First-principles data

At the r²SCAN+D4 level, (C4H6O2)(Br2) in P21/c, #14 shows a ΔE_f of -0.3 eV atom⁻¹.
At the r²SCAN+rVV10 level, La3SnS3 in C2 shows a ΔE_f of -2.1 eV atom⁻¹.
According to r2SCAN, RbFe2S3 in Cmcm, #63 has a ΔE_f of -0.9 eV atom⁻¹.
According to r²SCAN+rVV10, HeNiO2 in R-3m has a ΔE_f of -0.7 eV atom⁻¹.
At the r2SCAN level, EuMgAlO4 in R3m, #160 shows a ΔE_f of -3.1 eV atom⁻¹.
According to r²SCAN+U, LiMnTiO4 in C2/m, #12 has a ΔE_f of -2.6 eV atom⁻¹.
At the PBE level, CuNiF7 in P-1, #2 shows a ΔE_f of -1.3 eV atom⁻¹.
According to r2SCAN, Ra2N2(CN2) in C2/m, #12 has a ΔE_f of -0.7 eV atom⁻¹.
According to r2SCAN, CoPd8 in I4/mmm has a ΔE_f of 0.0 eV atom⁻¹.
At the r2SCAN level, Cs3NbSn5 in Cmcm, #63 shows a ΔE_f of -0.2 eV atom⁻¹.
At the r2SCAN level, CeNi4Hg in F-43m, #216 shows a ΔE_f of -0.3 eV atom⁻¹.
According to r2SCAN, CoIr4Al5 in R-3m, #166 has a ΔE_f of -1.0 eV atom⁻¹.